DFT results

Nb3Ni in Pm-3n, Co substituting for Ni, 1 in 8 / r²SCAN+rVV10 / density of states within about 0.4 eV of the Fermi level 1.059 states/eV per atom